Calculated properties

[r²SCAN] hcp Ru in P63/mmc: bulk modulus = 341 GPa; vs lab value: bulk modulus = 320.8 GPa (hcp)
[GGA-PBEsol] BaSrMgIn in F-43m: bulk modulus = 24 GPa
[PET-OMat-S (machine-learned potential)] AlCo6P4 in P-6m2: bulk modulus = 206 GPa
[GGA-PBEsol] Hf2ZrPt in P4/mmm: bulk modulus = 138 GPa
[GGA-PBEsol] Mg6SnPbNF in F-43m: bulk modulus = 61 GPa
[rVV10] TiW2MoS2Se6 in Pmm2: bulk modulus = 50 GPa
[PET-OMat-S (machine-learned potential)] V5Ru3 in Cmmm: bulk modulus = 229 GPa
[GGA-PBEsol] Mg6Zn2N in P4/mmm: bulk modulus = 58 GPa